| Crystal | Symmetry | Theory | Mixing enthalpy with respect to I-4m2 FePtNi2 and I-4m2 MnPtNi2 [meV per atom] | Hill-averaged Poisson ratio | Longitudinal wave velocity of the polycrystalline aggregate [km s⁻¹] | Speed of sound (shear waves, polycrystal) [km s⁻¹] | Debye temperature Θ_D from the average sound velocity [K] |
|---|---|---|---|---|---|---|---|
| MnFePt2Ni4 | C222 | DFT (PBEsol) | 1.582 | 0.304 | 5.131 | 2.721 | 395.5 |